Computed values

According to MACE-MPA-0 (machine-learned potential), Sn3SeTe2 [C2/c, #15] has a volume of 31.0 Å³ per atom.
According to r2SCAN meta-GGA, IrRh6Zn [P4/mmm, #123] has a volume of 13.7 Å³ per atom.
According to SevenNet-l3i5 (machine-learned potential), CoNi5Te8 [F-43m, #216] has an aggregate compressional wave velocity VP of 3.962 km/s, a transverse acoustic velocity vT in polycrystalline form of 1.640 km/s and a Debye temperature from elastic wave velocities of 197.6 K.
According to PBEsol+DMFT, Pt5Ni4 [C2/m, #12] has a largest paramagnetic-state d-shell local moment at long times of 0.341 Bohr magnetons, a maximum instantaneous local moment of a d shell of 1.058 Bohr magnetons and a ratio of the quasiparticle effective mass to the band mass of 1.589.
At the r2SCAN meta-GGA level, Cs2TiF2Cl4 [C2/m] shows a lowest photon energy hν with α ≥ 10 μm⁻¹ of 2.975 eV, a reflectance (589 nm) of 9.124 %, a 589 nm refractive index of 1.866, an imaginary refractive index (589 nm) of 0.000, a 193 nm refractive index of 1.185 and an imaginary refractive index (193 nm) of 0.678.
According to rev-vdW-DF2, TiNb3O8 [P-3m1, #164] has a volume of 12.6 Å³ per atom.
According to HSE06+D3(BJ), TiReS3Se [R3m] has a volume of 17.3 Å³ per atom.
At the rVV10 level, C12H12N2S2 [P-1, #2] (at 3 GPa) shows a volume of 8.8 Å³ per atom.
At the r2SCAN meta-GGA level, PdCo2Ge2 [P4/mbm, #127] shows a formation energy of -0.11 eV per atom.
At the WC level, Sr2Zn3Cd5 [P-4m2] (on the lattice of Sr2Zn3Al5) (remark: doubtful) shows a D(E) averaged from about 0.2 eV below to about 0.2 eV above EF of 0.494 states/eV per atom.
At the PET-OMat-S (machine-learned potential) level, Mn6S4SeTe [Cm] (remark: not the ground state) shows a G_VRH of 14.21 GPa, a VRH Young's modulus of 38.22 GPa, a Poisson's ratio (Voigt–Reuss–Hill average) of 0.345, an aggregate compressional wave velocity VP of 3.982 km/s, a transverse acoustic velocity vT in polycrystalline form of 1.937 km/s and a Debye temperature from elastic wave velocities of 223.8 K.
At the PET-OMat-S (machine-learned potential) level, Lu4PdPtAl2 [Pmm2, #25] shows a bulk elastic modulus of 79 GPa.
According to AM05, BaLaO [P4/nmm] has a D(E) averaged from about 0.2 eV below to about 0.2 eV above EF of 1.322 states/eV per atom.
According to rev-vdW-DF2, GeSb2S4 [R3m, #160] ((0001) in-plane biaxial strain of -1.6%) has an out-of-plane strain ε⊥ for the (0001) orientation of 1.873 %.
At the DFT (PBEsol) level, AgAlHBr3 [P1, #1] shows a formation energy of -0.71 eV per atom.
At the MACE-MPA-0 (machine-learned potential) level, La3AuN3 [P4/mmm, #123] (remark: without LO-TO splitting) shows a highest phonon wavenumber at q = 0 (without LO–TO splitting) of 456 cm^-1.